First-principles data

| formula | symmetry | functional | remark | result |
|---|---|---|---|---|
| KCdPO4 | I-4, No. 82 | PBEsol | - | bulk modulus 47 GPa |
| LaPtGa | P63/mmc | r2SCAN | - | DOS within ~0.2 eV of EF 0.680 states/eV per atom; isotropically averaged Drude plasma energy 4.349 eV; unscreened plasma energy in the basal plane 4.159 eV; free-carrier plasma energy in the c direction 4.706 eV; (ρλ)_avg over directions 13.12 10⁻¹⁶ Ω m²; in-plane ρλ product 14.54 10⁻¹⁶ Ω m² |
| Hf-Fe-Pd compound HfFe4Pd | F-43m, No. 216 | r2SCAN | without LO-TO splitting | top zone-centre optical mode 368 cm-1 |
| ordered In0.4Ga0.6P0.8Sb0.2 | R3m, No. 160 | r2SCAN+SOC | - | E_f -0.3 eV/atom |